First-principles data

a-InZnO (In:Zn = 1:2), O atom (neighbours Zn at 1.89 Å (which has 3 O), Zn at 2.07 Å (4 O), In at 2.29 Å (6 O), In at 2.32 Å (5 O); 2.3 Å from the defect) at an O vacancy (charge 0; the missing O was bonded to 5 Zn; nearest metals Zn at 1.7 Å, Zn at 1.8 Å, Zn at 2.0 Å, Zn at 2.1 Å and Zn at 2.5 Å) / DFT-r2SCAN (remark: such values missed their lab check; a learned potential made the glass; it may ionize in a larger cell) / quadrupole coupling C_Q of ¹⁷O: 2.33 MHz / field-gradient asymmetry η: 0.23
non-crystalline In–Ga–Zn oxide with [In]:[Ga]:[Zn] = 5:1:6, O atom (bonded to 1 In, 1 Ga and 2 Zn at 1.83 to 2.35 Å), non-defective cell, melt-quench realization 5 / r²SCAN with semicore states (remark: such values missed their lab check; a learned potential made the glass) / quadrupole coupling C_Q of ¹⁷O: -3.08 MHz
a-InZnO (In:Zn = 1:1), O atom (bonded to 2 In and 1 Zn; to 3 In and 1 Zn without the defect; 2.12 Å from the defect) at interstitial H (charge +1; as a hydroxyl; nearest metals In at 2.6 Å, In at 2.6 Å, In at 2.8 Å, Zn at 2.9 Å and Zn at 3.1 Å) / LAK on r²SCAN geometries (remark: such values missed their lab check; a learned potential made the glass) / quadrupole coupling C_Q of ¹⁷O: 3.45 MHz
non-crystalline In–Ga–Zn oxide with [In]:[Ga]:[Zn] = 2:3:1, O atom (bonded to 2 In and 2 Zn; 3.25 Å from the defect) at an O vacancy (charge 0; the missing O was bonded to 2 Ga and 1 Zn; nearest metals Ga at 1.6 Å, Ga at 1.7 Å, Zn at 2.7 Å, Ga at 3.4 Å and Zn at 3.5 Å) / HSE06 on r²SCAN geometries (remark: such values missed their lab check; a learned potential made the glass) / quadrupole coupling C_Q of ¹⁷O: -2.64 MHz